DFT results

BaSO4 (space group Pnma), (100) surface, 8.8 Å film by HSE06 → E<sub>vac</sub> − E<sub>VBM</sub> 7.1 eV
ordered In<sub>0.75</sub>Ga<sub>0.25</sub>As(11-20) slab (space group P3m1, no. 156), 6.3 Å film by r2SCAN → E<sub>vac</sub> − E<sub>VBM</sub> 5.5 eV
Ba4 Bi1 O1 Sb1(100) slab (space group I4mm, no. 107), 10.4 Å film by r2SCAN+D4 → E<sub>vac</sub> − E<sub>VBM</sub> 2.3 eV
Cs2 F6 Ru1 Tl1(110) slab (space group Fm-3m, no. 225), 9.8 Å film by HSE06 → E<sub>vac</sub> − E<sub>VBM</sub> 5.1 eV
Ag1 K2 Se4 V1(100) slab (space group Fddd, no. 70), 5.9 Å film by r2SCAN → E<sub>vac</sub> − E<sub>VBM</sub> 4.0 eV
ordered Hg<sub>0.5</sub>Zn<sub>0.5</sub>O(11-20) slab (space group R-3m, no. 166), 9.6 Å film by LDA → E<sub>vac</sub> − E<sub>VBM</sub> 5.8 eV
Sb2S3 (space group P21/c), sheet, 4 layers by HISS → E<sub>vac</sub> − E<sub>VBM</sub> 6.5 eV
LiSb3O4Cl2 (space group Amm2), (110) surface, 5.6 Å film by HSE06 (remark: doubtful: the cell's symmetry or starting geometry may have kept it from a lower structure) → E<sub>vac</sub> − E<sub>VBM</sub> 5.8 eV